Calculated properties

Within DFT-PBE, a neutral vacant O site (Va_O) (next to 2 Ta) in ordered KTa0.5Nb0.5O3 in P4/mmm (40-atom cell, from the pure elements) (remark: doubtful: it includes the strain energy of another functional's geometry) is found to have a defect formation energy of 5.48 eV.
Hf2TiCo3Ge2Si in Pm was studied in DFT-PBEsol, where its E_form equals -0.74 eV per atom.
Within PET-MAD-S 1.6 (machine-learned potential), the (100) facet of matlockite-type PbFBr (8.3 Å film) is found to have a surface energy of 0.29 J/m^2.
B replacing C (B_C) in CuC2N2S2 in P-1 (25% B) was studied in PBE+D3(BJ) (remark: doubtful), where its c-axis length equals 5.942 angstrom and its change in average atomic volume equals -0.522 %.
Within optB88-vdW, a neutral Mg-on-Ge antisite in Mg2GeSiO6 in R3 (40-atom cell) is found to have a M_tot per cell of 1.999 μ_B and a largest atomic spin magnetic moment of 0.160 μ_B.
HfTaSe4 in C2/m was studied in DFT-PBE, where its density of states within about 0.2 eV of the Fermi energy equals 0.344 states/eV per atom.
Within PW91, a (001) slab of Cu3Al2 (about 10 Å thick ({103} on the underlying tetragonal axes), with Co for the outermost Al) is found to have a spin polarisation of the electronic states near the Fermi level of -50.45 % and a largest atomic spin magnetic moment of 1.189 μ_B.
Within DFT-PBEsol, the (010) facet of TiPdSi2 in Pmc2_1 (9.5 Å film) is found to have a density of states within about 0.2 eV of the Fermi energy of 0.560 states/eV per atom.
The (100) facet of MgHfTiO5 in C2/m (10.0 Å film) was studied in SevenNet-l3i5+D3(BJ) (machine-learned potential), where its surface energy equals 1.59 J/m^2.
Within PET-OMat-S+D3(BJ) (machine-learned potential), ordered Cs2Hf0.5Zr0.5I0.5Br5.5 in Cm is found to have a polycrystalline transverse sound velocity of 1.100 km/s and a Debye temperature from elastic constants of 110.0 K.
Within DFT-PBE, the (010) surface of GaAlSb2 in Pmc21 (15.0 Å film) is found to have an ionization potential (IP) of 4.46 eV.
Within DFT-PBEsol, the (11-20) surface of S in Pm-3m (12.5 Å film) is found to have an electron work function of 5.18 eV. Experiment gives S (Fddd) a work function of 5.4 eV.